Simulation summary

hafnium zirconium molybdenum carbide Hf2Zr2MoC5 (R3m), neutral carbon vacancy (V_C) (site 1 of 5), 30-atom cell
functional: r²SCAN
mean outward relaxation of the nearest neighbours around the defect: 0.098 Å
displacement d_max of the most displaced host atom: 0.111 Å